Simulation summary

crystal	space group	system	method	result
tetragonal Gd4SiO4(AsO4)3	No. 115	-	r²SCAN	crystallographic density D_x 5.86 g/cm^3; energy above the convex hull of competing phases 50 meV atom⁻¹; atomisation energy per atom 5.78 eV per atom
hexagonal Hf7Ti2Ge2N8 (0001)	No. 187	slab: large	the study of adsorption in BEEF-vdW (on RPBE's structures)	BEEF-vdW ensemble spread of the H* binding energy 0.10 eV
YZn	Cmcm	(010) surface	r²SCAN	work function 3.08 eV
CuScNb7TcO21	P1	(010) surface	r²SCAN	surface energy 1.03 J m-2
ThCr2Si2-type SmCo2Si2 (116)	-	spin polarization neglected	r²SCAN	work function 3.88 eV
TaW2Co2NiB3	Amm2	-	r²SCAN	calculated electronic band gap 0.00 eV
CoTeSe	P21/c	-	r²SCAN	crystallographic density D_x 7.40 g/cm^3; energy above the convex hull of competing phases 8 meV atom⁻¹; atomisation energy per atom 3.42 eV per atom; DOS(E_F) 0.28 per eV per atom
cubic CrHf2N4	No. 227	-	r²SCAN	cell volume per atom 12.1 Å3/atom
InGaTiO5	Pnma	-	r²SCAN+rVV10	cell volume per atom 10.8 Å3/atom
Hf2B2O7	Pnma	-	HSE	calculated electronic band gap 6.58 eV
orthorhombic Li3Ti3V5Co8Si8	No. 25	-	r²SCAN	magnetic moment per atom 0.00 Bohr magnetons per atom
Ni4Ge3Si	P21/m	(012) surface, no spin	r²SCAN+rVV10	work function 4.80 eV